Ta5N6 [P6_3/mcm, no. 193], Na in an interstitial position (Na_i); r²SCAN (remark: not checked against measurements; the ideal crystal is unstable in this method); solution energy (against bulk Na) 0.36 eV
palladium monosilicide [Pnma, no. 62], Cl at a vacancy of Si near Si on Pd's site; RPBE + defect scattering theory (remark: not checked against measurements; less reliable, as a host atom has left its site); residual resistivity in the dilute limit (averaged over directions) 48.8 μΩ cm per at.%
Mo3Si [Pm-3n], Cr3Si-type structure, in tension along [110], other stresses relaxed; RPBE (remark: past the first instability in r2SCAN); true tensile stress (at 20% tensile strain) 28.0 GPa; true tensile stress (at 22.5% tensile strain) 28.6 GPa; true tensile stress (at 25% tensile strain) 28.8 GPa; true tensile stress (at 27.5% tensile strain) 28.8 GPa; true tensile stress (at 30% tensile strain) 28.6 GPa; true tensile stress (at 32.5% tensile strain) 25.9 GPa
hydrogen in-diffusion at the Mo/Si-terminated tetragonal MoSi2(110) surface, adsorbed hydrogen at 9.3 atoms per nm² (5 per cell), only the most loosely bound atom leaving the adlayer, from its most favorable surface site to its most favorable site at most 2.15 Å below the surface; BEEF-vdW on rescaled rev-vdW-DF2 geometries (remark: not checked against measurements; metastable, as a structure with two adatoms bonded lies lower); overall barrier (without zero-point energy) 1.35 eV
Cl on O's site in amorphous In-Ga-Zn oxide (In:Ga:Zn = 5:1:6), mean over sites; r²SCAN + transition-state theory (remark: a learned potential made the glass; not checked against measurements; a lower hop is often missed; one hop doesn't show how mobile it is); log10 of the lowest-barrier hop's rate per second (charge +1, Cl moves to another place, at 100 °C) -6.4; log10 of the lowest-barrier hop's rate per second (charge +1, Cl moves to another place, at 250 °C) -0.8; log10 of the lowest-barrier hop's rate per second (charge +1, Cl moves to another place, at 400 °C) 2.3
Au adatom adsorbed above the outer Se atomic plane of free-standing monolayer Janus 2H-WSSe; HSE06 (remark: a charge is only barely stable; such values missed their lab check); transition level above valence band (+1/0) 0.12 eV; transition level below conduction band (+1/0) 2.11 eV; transition level relative to the vacuum level (+1/0) -5.69 eV
a-In–Ga–Zn–O with cation ratio In:Ga:Zn = 2:1:2, Zn atom (with a share of the trapped electrons; neighbours O at 1.97, 2.03 and 2.11 Å; nearest metal In at 2.71 Å; 2.46 Å from the defect) at an O vacancy holding one H (charge -1; as H on metal; the missing O was bonded to 1 Ga and 3 Zn; nearest metals Zn at 1.7 Å, Ga at 2.1 Å, Zn at 2.5 Å, Zn at 2.8 Å and In at 2.8 Å); r²SCAN (remark: such values missed their lab check; a learned potential made the glass; it may ionize in a larger cell; metals trap two of the electrons, and in HSE06 such forms are almost never as stable as charge +1); quadrupole coupling C_Q of ⁶⁷Zn 34.0 MHz; field-gradient asymmetry η 0.36
bilayer of GaSe-type Ga2SSe (S-Ga-Ga-Se from the bottom) on GaS in AbbA CaaC stacking, site order bottom to top, uppercase = anion, coherently strained layers; r²SCAN+rVV10 (remark: not checked against measurements); calculated band gap 2.33 eV
IrF2/Ir(100); rev-vdW-DF2 (remark: some starts fell apart, so it may be short-lived); net Bader charge on the adsorbate -0.31 e; work function change on adsorption (one adsorbate per 1.19 nm²) 0.85 eV; highest harmonic wavenumber of the adsorbate 578 cm-1
tetragonal (P42/nmc) ZrO2 with Al on 12.5% of the cation sites and compensating vacancies on 3.12% of the O sites, clamped to the polar phase's (001) plane at -2% biaxial strain, in its own lowest orientation, one quasi-random Zr28Al4O62 cell; r²SCAN (remark: not checked against measurements; the tetragonal cell is distorted, and is tetragonal only on average); shortest edge of the pseudocubic cell 4.936 Å; middle edge of the pseudocubic cell 5.162 Å; longest edge of the pseudocubic cell 5.206 Å
LuCu2 [Imma, no. 74], (010) single crystal, in-plane transport perpendicular to [100], fully diffuse surface scattering (p = 0); r²SCAN + a Boltzmann size-effect model (remark: not checked against measurements; its bulk resistivity comes from a calculation that missed its lab check); square-wire resistivity at 295 K (5 nm wide) 62.8 μΩ cm; square-wire resistivity at 295 K (10 nm wide) 44.1 μΩ cm; square-wire resistivity at 295 K (20 nm wide) 34.7 μΩ cm
unsupported 8-cation-layer (101) slab cleaved from ferroelectric o-ZrO2 (Pca21), polar along c, each face carrying 1 HF per 37 Å² surface cell; r²SCAN on r²SCAN+rVV10 geometries (remark: not checked against measurements; it may have no barrier to the lower form; sensitive to the arrangement of H; only metastable); vacuum level at the polarization's positive face minus that at its negative face -1.96 eV
am-Ga2O3, Ga atom (bonded to 4 O at 1.82 to 1.96 Å), quenched, defect-free, sample ID 7; LAK on r²SCAN geometries (remark: such values missed their lab check; a learned potential made the glass; the sign means little, as η is near 1); quadrupole coupling C_Q of ⁷¹Ga 26.2 MHz
alpha-alumina, H at the O position (HO), spin-1/2 defects of charge -2 at 1×10²⁰ cm⁻³, off-site H in a vacancy-interstitial-type geometry, free-carrier scattering omitted; PBEsol (partly with r²SCAN force constants) + T-matrix and Boltzmann transport (remark: the same calculation in r2SCAN missed its lab check on dopants that give free carriers; the defect's scattering is probably a little low; leaves out scattering by the defect's spin or reorientation); mean phonon-defect scattering rate (2 THz) 8.0 ns⁻¹; mean phonon-defect scattering rate (3 THz) 140 ns⁻¹; mean phonon-defect scattering rate (4 THz) 200 ns⁻¹; mean phonon-defect scattering rate (6 THz) 210 ns⁻¹; mean phonon-defect scattering rate (8 THz) 200 ns⁻¹; mean phonon-defect scattering rate (12 THz) 220 ns⁻¹
bare monoclinic HfO2(-111), N atom (in C8H24N4Ta; bonded to 2 C and Ta; N-C 1.45 to 1.46 Å, N-Ta 2.02 Å) of the adsorbed product of the step Ta(NMe2)5 → Ta(NMe2)4* + NMe2*, coverage 0.76 per nm²; r²SCAN ΔSCF on r²SCAN+rVV10 geometries (remark: not checked against measurements; the product may have lower forms); core-level N 1s binding-energy shift (relative to N bonded to 2 C and Ta in gaseous Ta(NMe2)5, a mean over 5 such atoms) 0.39 eV; initial-state part of the N 1s shift (relative to N bonded to 2 C and Ta in gaseous Ta(NMe2)5, a mean over 5 such atoms) 1.44 eV; final-state (screening) part of the N 1s shift (relative to N bonded to 2 C and Ta in gaseous Ta(NMe2)5, a mean over 5 such atoms) -1.05 eV
heavily silicon-doped InN (P63mc, 6.25% of the indium replaced, 2.0×10²¹ dopant atoms/cm³), neutral dopants on a regular lattice, r2SCAN cell of the dopant-free crystal, SOC off; TASK on r²SCAN geometries (remark: not checked against measurements); number of free electrons per dopant 1